formula & symmetry & case & method & remark & result \\
\hline
CV$_{2}$ & - & (110)-cut slab, thickness ≈ 7 Å & HSE & - & calculated band gap 0.00 eV \\
monoclinic WSn$_{3}$S$_{5}$Se$_{3}$ & Cm, #8 & neutral Se monovacancy (V$_{\mathrm{Se}}$) (site 2 of 3), cell size N$_{atoms}$ = 24 & HSE & - & density of states within about 0.4 eV of the Fermi level 0.012 states/eV per atom \\
Fe2Co2PtNi & P-3m1 & (10-10) surface, 14.0 Å film & EAM (force field) & - & surface energy 2.29 J/m² \\
tetragonal Ag$_{2}$CdGeS$_{4}$ & I$\bar{4}$, #82 & - & HSE & - & energy of formation -0.44 eV per atom \\
cubic Au$_{3}$Cu & Pm$\bar{3}$m, #221 & Hf at the Au position (Hf$_{\mathrm{Au}}$), substitution level 1/24 & N12 & - & density of states within about 0.4 eV of the Fermi level 0.338 states/eV per atom \\
hexagonal CaHg$_{2}$ & P6/mmm, #191 & - & TM & - & density of states within about 0.4 eV of the Fermi level 0.483 states/eV per atom \\
triclinic Ga$_{5}$Al$_{2}$Sb$_{7}$ & P1, #1 & neutral Sb monovacancy (V$_{\mathrm{Sb}}$) (site 3 of 4), pure-element reservoirs, 28-atom supercell & DFT-LDA & doubtful: it includes the strain energy of another functional's geometry & defect formation energy 3.44 eV \\
Sn4SeS4 & I4/m & - & HSE & doubtful: it includes the strain energy of another functional's geometry & energy of mixing from Sn4S5 and Sn4Se5 in the I4/m structure -2.656 meV/atom \\
monoclinic ScBi$_{2}$S$_{4}$Cl & C2/m, #12 & - & SOGGA & - & calculated band gap 1.72 eV \\
monoclinic Pb$_{3}$Zn$_{2}$S$_{5}$ & C2/m, #12 & - & GGA-PBEsol & - & mean electron mass 0.18 electron masses \\
Sr6Ga5N & R-3c & neutral Ga vacancy (3-fold site), 24-atom cell & GGA-PBEsol & - & density of states within about 0.4 eV of the Fermi level 0.465 states/eV per atom \\
tetragonal IrNi$_{3}$CuAl$_{5}$ & P4mm, #99 & - & MACE-MPA-0 (machine-learned potential) & - & elastic constant C44 107.4 GPa; Poisson's ratio (Hill average) 0.319; longitudinal speed of sound in a polycrystal 6.052 km/s; transverse speed of sound in a polycrystal 3.120 km/s; elastic Debye temperature 447.5 K \\